Crystal & Space group & System & Method & Free-carrier plasma energy [eV] \\
\hline
HgSr & Pm-3m & - & r2SCAN, from the optical spectrum & 5.43 \\
Pb$_{3}$MgLi$_{2}$ & Cmmm & - & r2SCAN, from the optical spectrum & 8.50 \\
ZnScGeP & P4/nmm & wavelength: 1550, thickness: 10 & PBEsol, from the optical spectrum & 3.99 \\
Cu$_{42}$Ba$_{5}$P$_{10}$ & Pmm2 & - & r2SCAN, from the optical spectrum & 4.34 \\
Cu$_{2}$BaSi$_{2}$ & I4/mmm & - & r2SCAN, from the optical spectrum & 5.36 \\
TaZrN$_{2}$ & P6$_{3}$/mmc & - & r2SCAN, from the optical spectrum & 4.98 \\
ZnAuSr & P-6m2 & wavelength: 633, thickness: 10 & PBEsol, from the optical spectrum & 5.47 \\
Pt$_{6}$LiSb & Fm-3m & - & r2SCAN, from the optical spectrum & 4.45 \\
GaAuCa & Pnma & - & r2SCAN, from the optical spectrum & 4.08 \\
Li2Ca5Hf10N16 & R-3m & - & r2SCAN+rVV10, from the optical spectrum & 3.60 \\
MgLi$_{3}$F$_{2}$ & R-3m & - & r2SCAN+rVV10, from the optical spectrum & 2.81 \\
CuBaSi & P2$_{1}$3 & - & r2SCAN, from the optical spectrum & 2.07 \\
Zr$_{2}$SiAs$_{3}$ & P-4m2 & - & r2SCAN+rVV10, from the optical spectrum & 3.85 \\
CaNiAs & P63/mmc & - & r2SCAN, from the optical spectrum & 4.53 \\
CuNiS4 & P21/c & - & r2SCAN, from the optical spectrum & 3.19 \\
rutile RhO$_{2}$ & - & wavelength: 633, thickness: 200 & PBEsol, from the optical spectrum & 3.73 \\
IrPtO$_{4}$ & Fdd2 & wavelength: 633, thickness: 200 & PBEsol, from the optical spectrum & 1.63 \\
Pd$_{2}$Sr & P6$_{3}$/mmc & - & r2SCAN, from the optical spectrum & 2.41 \\
Sc3Cd3CN & P3m1 & wavelength: 633, thickness: 10 & PBEsol, from the optical spectrum & 4.07 \\
CdAu$_{3}$ & Pm-3m & - & r2SCAN, from the optical spectrum & 8.73 \\
Ti$_{2}$SiC MAX phase & - & wavelength: 532, thickness: 10 & PBEsol, from the optical spectrum & 4.68 \\
ReBiO$_{4}$ & Cmcm & - & r2SCAN, from the optical spectrum & 3.69 \\
CdMgCa & Amm2 & - & r2SCAN, from the optical spectrum & 3.90 \\
NaCaBe4As4 & Cmmm & - & r2SCAN+rVV10, from the optical spectrum & 4.05 \\